crystal & symmetry & case & functional & remark & result \\
\hline
reaction Rh(EtCp)(cod)* → Rh(cyclo[CH2CH2CHCHCH2CHCHCH])(EtCp)* + H* on Rh(211) precovered with 7.3 CO per nm² & - & 1.78 nm² cell, cod: 1,5-cyclooctadiene & harmonic transition-state theory on r2SCAN+rVV10//rev-vdW-DF2 & the same calculation in rev-vdW-DF2 missed its lab check on clean surfaces' barriers; the saddle has no imaginary mode on a rigid slab; the slab's lower magnetic state isn't used; may be too fast, as any rise to the separated fragments isn't counted & log10(k$_{1}$/s⁻¹), forward step, T = 200 °C 3.1; log10(k$_{1}$/s⁻¹), forward step, T = 300 °C 4.8; log10(k$_{1}$/s⁻¹), forward step, T = 400 °C 6.0; log10 γ (reaction probability per gas-phase collision with the surface, no blocking by the layer, 300 °C) 0.0 \\
Al7BN8 & Cm & interstitial Pd, an ordered alloy & r2SCAN with HSE06 band edges & a lower state may be missing; such peaks were too low in GaN & luminescence band maximum for radiative capture of an electron by the defect with charge +1 2.68 eV \\
Ba$_{5}$Ti$_{4}$O$_{13}$ in the Ruddlesden-Popper structure & - & stress-free, space group Fmm2, the ideal Ruddlesden-Popper cell's axes a ≤ b, single domain at 0 K and fixed strain & r2SCAN+rVV10 with PBEsol's Born charges and ε∞ & this method missed its lab check; the cell is polar, so this may be a frozen ferroelectric's response & ΔD/(ε$_{0}$ ΔE) along b between E = ±1 MV/cm 51.4; ΔP$_{b}$ at 1 MV/cm (stiffer polarity) 3.42 μC/cm²; ESD at 1 MV/cm along b (stiffer bias polarity) 1.64 J/cm³; P$_{ind}$ along b at 1 MV/cm (softer field polarity) 5.50 μC/cm²; volumetric capacitive energy density at 1 MV cm⁻¹ along b, for the field sign giving the larger induced polarization 3.15 J/cm³ \\
amorphous In-Ga-Zn oxide (In:Ga:Zn = 2:3:1) & - & Ga atom (bonded to 4 O; 3.21 Å from the defect) at interstitial H (charge +1; as a hydroxyl; nearest metals Ga at 2.4 Å, Ga at 2.5 Å, Ga at 3.2 Å, Ga at 3.2 Å and In at 3.5 Å) & DFT-r2SCAN & not checked against measurements; a learned potential made the glass; includes a lasting rearrangement of the glass; without the cell's charged background, about 0.2 eV higher per unit of positive charge; with the core hole its sign may differ & initial-state ΔBE(Ga 1s) vs. the Ga mean in the defect-free film -0.27 eV; ΔE$_{B}$(Ga 1s, initial state) with respect to the same site in the defect-free cell 0.06 eV \\